Calculated properties

According to PBEsol ΔSCF on r²SCAN+rVV10 geometries, a surface Zn atom (bonded to H and 2 O; 0.3 Å above the adsorbate-free surface's top heavy atom) beside reacted SiH4 (split into SiH3 (on O) and H (on Zn)) on clean wurtzite ZnO(10-10) (coverage 0.75 per nm²) (remark: its lab check passed, but had no case like this; other products may be lower) has a Zn 2p3/2 CLS relative to the substrate component of 0.55 eV.